Q: What does HSE06 on r²SCAN geometries give for an O atom (bonded to 2 In and 1 Ga; 1.91 Å from the defect) at interstitial H (charge -1; as a hydroxyl; nearest metals Ga at 2.3 Å, Zn at 2.4 Å, In at 2.6 Å, Zn at 2.9 Å and In at 3.0 Å) in low-density amorphous structure of InGaZnO₄ at 4.75 grams per cubic centimetre (remark: such values missed their lab check; a learned potential made the glass; metals trap two of the electrons, and in HSE06 such forms are almost never as stable as charge +1)?
A: The C_Q(¹⁷O) is 4.88 MHz.